First-principles data

monoclinic ordered In0.1Ga0.1Al0.8P in Cm, No. 8 by HSE06@PBE => calculated band gap 2.25 eV
LaNi2Ge2 in I4/mmm by PET-OMat-S (machine-learned potential) (remark: without LO-TO splitting) => highest zone-center phonon frequency 233 cm⁻¹
BaPbZr2O6 in Amm2 by HSE06@PBE => calculated smallest direct gap 4.950 eV
VNbO4 in Cmmm by DFT-LDA => net magnetic moment 0.29 μB per atom